Computed values

I-42m Ag2BaGeS4(110) on P3121 Te(10-10) | r2SCAN+rVV10 | interfacial work of separation: 0.47 J/m^2 | shortest interatomic distance across the interface: 2.72 Å | interfacial dipole shift: 0.30 eV